DFT results

Calculations on WMoC(11$\bar{2}$0) (P3m1) (4.6 Å slab) with PBE (remark: doubtful: it includes the strain energy of another functional's geometry) yield a surface energy γ of 3.2 J/m². Calculations on the (100) surface of CuZnAl4 (I422) (6.1 Å film) with PBE+D3(BJ) (remark: doubtful: it includes the strain energy of another functional's geometry) yield a surface energy γ of 1.4 J/m².